{"formula": "Zn3Mo2O9", "sg": "P21/m", "case": "Ge substituting for Mo (site 2 of 2), 1 in 4", "xc": "r2SCAN", "length of lattice vector a [Å]": 7.660, "lattice constant b [Å]": 7.039, "c [Å]": 8.176, "mean dopant–neighbour distance over the 4 closest atoms [Å]": 1.759, "change in average atomic volume [%]": -3.283}
{"formula": "orthorhombic ordered Ta0.5Nb0.5CuAl", "sg": "No. 38", "case": "neutral Al antisite on the Cu site (Al(Cu)) (site 2 of 3), 36-atom cell, from the pure elements", "xc": "rev-vdW-DF2", "remark": "doubtful: it includes the strain energy of another functional's geometry", "formation energy E_f [eV]": 0.0}
{"formula": "tetragonal Br4I2K2Ta", "sg": "No. 139", "xc": "vdW-DF2", "volume per atom [A^3/atom]": 37}
{"formula": "tetragonal Cl5Rb2Tl", "sg": "No. 107", "xc": "PBEsol", "volume per atom [A^3/atom]": 33}
{"formula": "rhombohedral As7Ga4In3", "sg": "No. 146", "case": "neutral In self-interstitial (In(i)), 28-atom cell", "xc": "PBEsol", "calculated widest gap in the density of states around EF [eV]": 0.408, "calculated E_LUMO − E_HOMO [eV]": 0.000}
{"formula": "cubic Ge2In2O7", "sg": "No. 227", "case": "Na substituting for Ge (Na(Ge)), 1 in 8", "xc": "r2SCAN", "length of lattice vector a [Å]": 9.843, "mean dopant–neighbour distance over the 6 closest atoms [Å]": 2.250, "change in average atomic volume [%]": 3.240}
{"formula": "rhombohedral ordered Rb0.5K0.5ClF6", "sg": "No. 148", "xc": "HSE06", "excess enthalpy over a mechanical mixture of R-3 KClF6 and R-3 RbClF6 [meV/atom]": 0.569}
{"formula": "monoclinic Cu2HgS2SiTe2", "sg": "No. 5", "case": "Pb substituting for Cu (Pb(Cu)), 1 in 8", "xc": "PBEsol", "remark": "doubtful", "substitutional energy [eV]": 0.8}